Computed values

PBEsol run on ZrIr2Fe [P4/mmm] finished: net magnetization = 0.44 μB/atom